DFT (PBE) predicts that the Lu-Sc-Au-Sn compound LuSc3Au4Sn4 [P-43m, #215] has a theoretical density of 9.290 g/cm³, a ⟨dNN⟩ of 2.824 Å, a unit-cell parameter a of 6.551 Å, a mean bond length at the Sc site for 4-fold coordination of 2.824 Å and a mean bond length at the Lu site for 4-fold coordination of 2.874 Å.
DFT (PBEsol) predicts that SrCaRu2O6 [I-42m] has a theoretical density of 6.104 g/cm³, a ⟨dNN⟩ of 2.067 Å, a unit-cell parameter a of 5.425 Å, a lattice constant c of 7.872 Å, a mean bond length at the Sr site for 12-fold coordination of 2.755 Å and a mean bond length at the Ca site for 12-fold coordination of 2.745 Å.
DFT (PBE) predicts that ordered Sn2.5Ge0.5C2 [I-4, #82] has a theoretical density of 6.377 g/cm³, a ⟨dNN⟩ of 2.260 Å, a unit-cell parameter a of 8.363 Å, a lattice constant c of 5.318 Å and a mean bond length at the Sn site for 3-fold coordination of 2.238 Å.
DFT (PBE) predicts that Ga2Sc2P3N [I4/mmm, #139] has a theoretical density of 4.195 g/cm³, a ⟨dNN⟩ of 2.331 Å, a unit-cell parameter a of 4.949 Å, a lattice constant c of 10.87 Å, a mean bond length at the N site for 6-fold coordination of 2.326 Å and a mean bond length at the P site for 6-fold coordination of 2.674 Å.